- Cs3K3Mg5F16 (I4mm): r2SCAN+rVV10 density 4.07 g/cm³, energy above competing phases 14 meV/atom, cohesive energy 4.59 eV/atom
- orthorhombic CN4Ta5 (#38): r2SCAN meta-GGA volume 10.9 Å³ per atom
- alpha-V2O5 (Pmmn): r2SCAN meta-GGA shear modulus 35 GPa, Young's modulus 88 GPa
- Ca4Se3S (Pm-3m): r2SCAN+rVV10 energy of formation -2.36 eV per atom